First-principles data

We ran r2SCAN meta-GGA on Cs2SnI6 [Fm-3m] and found that its cohesive energy E_coh is 2.43 eV per atom.